formula; symmetry; method; remark; result
PdSe; P4_2/mbc; HSE06 hybrid DFT; -; calculated smallest direct band-gap energy Eg,dir 0.99 eV
NbNiO4; C2/m; r2SCAN meta-GGA; -; "density 4.96 g/cm³; energy above the convex hull of competing phases 61 meV atom⁻¹; cohesive energy 5.82 eV per atom; total density of states (TDOS) at EF 0.30 per eV per atom"
Ga2Mg2BaN4; Cm; r2SCAN+rVV10; -; bulk modulus 132 GPa
Ir7CdMg8F48; R-3; r2SCAN meta-GGA; the magnetic order is undecided; net spin moment 0.1 μ_B/atom